Simulation summary

According to BEEF-vdW on rev-vdW-DF2 geometries, an ordered monolayer of the phosphonic acid C11H26NO3P (R-PO(OH)2 → RPO3H* + H*, R = 11-aminoundecyl, H* on a surface anion) on bare wurtzite ZnO(10-10) (2.39 molecules per square nanometre, with 2 in the computational cell) (remark: this kind of calculation missed its lab check; such changes were mostly too negative; protons moved, so the layer isn't quite the equation's product) has a ΔWF upon coating (vacuum-level offset, band bending not included) of 0.02 eV.